When rhombohedral TiWCP (R3m, no. 160) is calculated with BLYP, the density of states N(E) averaged over approximately EF ± 0.4 eV is 0.497 states/eV per atom.
We ran GGA-PBE on cubic TaCr₂ (Fd3̄m, no. 227) (remark: doubtful) and found that its density of states N(E) averaged over approximately EF ± 0.4 eV is 0.966 states/eV per atom.
We ran GGA-PBEsol on a substitutional Sn impurity at the Al site (SnAl) in fluorite-type platinum dialuminide (1-in-16 replacement) and found that its density of states N(E) averaged over approximately EF ± 0.4 eV is 0.382 states/eV per atom.
We ran r²SCAN on a neutral vacancy on the Ge sublattice (VGe) (next to 1 C) in trigonal Ge₂SiC (P3m1, no. 156) (32-atom supercell) and found that its density of states N(E) averaged over approximately EF ± 0.4 eV is 0.130 states/eV per atom.
We ran PBE+D3(BJ) on a substitutional Cl impurity at the S site (ClS) (next to 3 Ta) in hexagonal TaWS₄ (P6̄m2, no. 187) (6.25% Cl substitution) and found that its density of states N(E) averaged over approximately EF ± 0.4 eV is 0.250 states/eV per atom.
We ran GGA-PBEsol on neutral interstitial Li (Liᵢ) in rhombohedral silver aluminum telluride (AgAlTe₂) (R3̄m, no. 166) (28-atom supercell) (remark: doubtful) and found that its density of states N(E) averaged over approximately EF ± 0.4 eV is 0.248 states/eV per atom.
We ran GGA-PBEsol on a substitutional Cd impurity at the Ga site (CdGa) in MAX-phase Ti₂GaC (1-in-8 replacement) and found that its density of states N(E) averaged over approximately EF ± 0.4 eV is 0.429 states/eV per atom.
When trigonal PtSeTe (P3m1, no. 156) is calculated with GGA-PBE (remark: doubtful), the density of states N(E) averaged over approximately EF ± 0.4 eV is 0.318 states/eV per atom.